We ran AM05 on a (110) film of CaYS2 (about 11 Å thick ({100} on the underlying cubic axes), with Ba for the outermost Ca) and found that its calculated energy gap is 0.00 eV.
When tetragonal AuAsO4 (I-4) is calculated with HSEsol+SOC, the electron band mass is 1.97 mₑ.
We ran HSE on rhombohedral W2Mo3Al2 (R-3m) and found that its calculated energy gap is 0.00 eV.
When Ag substituting for Cu in TiCuAl (I4mm) (1 in 9) is calculated with r²SCAN, the a-axis length is 2.852 Å, the lattice parameter c is 10.70 Å, the mean distance between the dopant and its 12 nearest neighbours is 2.750 Å and the volume change per atom is 1.631 %.
We ran SOGGA on a neutral missing In atom (v_In) (site 2 of 2) in trigonal Al2In2P3As (P3m1) (32-atom cell) (remark: doubtful) and found that its net spin magnetization integrated over the cell is 0.969 μB.
We ran r2SCAN+SOC on the (311) facet of silver (15.9 Å film) and found that its DOS within ~0.2 eV of EF is 0.271 states/eV per atom.
We ran SevenNet-l3i5 (machine-learned potential) on a neutral missing O atom (v_O) (3-fold site) in tetragonal Ti4MgO8 (I-4m2) (26-atom cell, from the pure elements) and found that its formation energy E_f is 5.24 eV.
We ran HSE on cubic AlZnCuPd (F-43m) and found that its DOS within ~0.2 eV of EF is 0.225 states/eV per atom and its mean carrier speed at the Fermi energy is 14.13 10⁵ m/s.
We ran LDA on the (100) surface of Sr2Pd2Ag (P4/mbm) (14.8 Å film) (remark: doubtful: it includes the strain energy of another functional's geometry) and found that its surface energy σ is 0.91 J/m².
We ran HSE on the (010) facet of monoclinic Zn3Mg2S4Se (Cm) (7.8 Å film) and found that its surface energy σ is 0.49 J/m².
When the (11-20) facet of rhombohedral Zn2CdS2Se (R3m) (9.8 Å film) is calculated with r²SCAN, the IP is 5.98 eV.
We ran rVV10 on monoclinic CaSrSCl2 (P2/m) and found that its harmonic mean of the directional hole effective masses is 1.074 mₑ, its shear modulus (VRH average) is 13.40 GPa, its VRH-averaged elastic modulus E is 34.25 GPa, its highest Gamma-point phonon wavenumber of the calculated cell is 257.0 cm^-1, its mixing enthalpy with respect to R-3m Ca2SCl2 and R-3m Sr2SCl2 is 7.907 meV per atom and its VRH Poisson's ratio is 0.278.
When rhombohedral ZnHg3CdTe5 (R3m) is calculated with Stillinger-Weber (force field), the shear modulus (VRH average) is 16.41 GPa, the VRH-averaged elastic modulus E is 43.89 GPa, the stiffness matrix element C11 is 71.28 GPa, the stiffness matrix element C12 is 34.60 GPa, the stiffness matrix element C13 is 30.88 GPa and the stiffness matrix element C33 is 68.75 GPa.
We ran HSE on rhombohedral InAu2SbBi2 (R3m) (remark: doubtful: it includes the strain energy of another functional's geometry) and found that its E_f is -0.03 eV/atom.
When the (001) facet of monoclinic GaAgCa2N (P2_1/m) (22.1 Å film) is calculated with vdW-DF-C09 (remark: doubtful: it includes the strain energy of another functional's geometry), the surface energy σ is 0.91 J/m².
When the (11-20) facet of trigonal MoW2SiC4 (P3m1) (4.7 Å film) is calculated with mTASK, the electron affinity χ is 3.78 eV.
We ran r²SCAN on Si substituting for Al in In3Ga2Al2As7 (I-4m2) (1 in 4) and found that its a-axis length is 4.150 Å, its lattice parameter c is 40.93 Å, its mean distance between the dopant and its 4 nearest neighbours is 2.428 Å and its volume change per atom is 0.178 %.
When substitutional Cl on the B site (Cl_B) in hexagonal vanadium diboride (1 in 16) is calculated with GGA-PBEsol, the DOS within ~0.4 eV of EF is 0.457 states/eV per atom.
We ran r2SCAN+D3(BJ) on monoclinic SnWS4 (C2/m) and found that its average layer-to-layer distance is 5.968 Å.
When neutral S on the Se site (S_Se) (site 2 of 5) in a sheet of Mo2NbSSe5 (27-atom cell) is calculated with r²SCAN, the DOS within ~0.4 eV of EF is 0.341 states/eV per atom.
When a neutral As-on-Cr antisite in CrAsTe (P213) (24-atom cell) is calculated with MGGAC, the net spin magnetization integrated over the cell is 21 μB and the largest single-site spin moment (m_max) is 3.202 μB.
We ran GGA-PBEsol on orthorhombic Co4Nb2ZrGe4 (Immm) and found that its bulk elastic modulus is 202 GPa.
When MnRh2Al (Fm-3m) is calculated with r2SCAN+SOC, the DOS within ~0.2 eV of EF is 0.573 states/eV per atom, the largest single-site spin moment (m_max) is 3.799 μB and the magnitude of the largest atomic orbital magnetic moment is 0.015 μB.
We ran r2SCAN+SOC on SrCa3Au4 (P4/mmm) and found that its DOS within ~0.4 eV of EF is 0.564 states/eV per atom.